crystal & space group & case & method & remark & result \\
\hline
wurtzite InSb & P63mc & +3% shear strain between [0001] and [1-100] & SevenNet-0 (machine-learned potential) & - & energy relative to the unstrained cell 1.163 meV/atom; shear stress 0.338 GPa \\
ZnCd$_3$S$_3$Te & #156 & +3% biaxial strain in the (0001) plane, other dimensions held & DFT-LDA & - & energy relative to the unstrained cell 16.92 meV/atom; mean in-plane stress, positive in tension 3.388 GPa \\
PbCd3Se2S2 & C2 & +3% shear strain between [001] and [010] & DFT (PBEsol) & - & energy relative to the unstrained cell 0.873 meV/atom; shear stress 0.333 GPa \\
IrIn6 & P4/mmm & +3% biaxial strain in the (110) plane, other dimensions held & r2SCAN meta-GGA & doubtful: two programs disagree under PBEsol & energy relative to the unstrained cell 14.50 meV/atom \\